Calculated properties

Within r2SCAN+rVV10, initially bare GaAs(110), after adsorbing 4.4 Cl per nm² (1.35 nm² cell) (remark: a rebuilt layer, which a real surface needn't reach; from a provisional projection) is found to have a baseline mean ICOHP per surviving Ga–As back bond, prior to modification, surface Ga that goes on to bond 1 added Cl of -5.17 eV and an average Ga-As back-bond ICOHP after surface modification (unbroken bonds, surface Ga with 1 added Cl) of -4.79 eV.